First-principles data

Crystal  Space group  Theory  Volume [Å³ per atom]
orthorhombic Ni$_{2}$SbPO$_{8}$  Imm2  DFT-PBEsol  9.4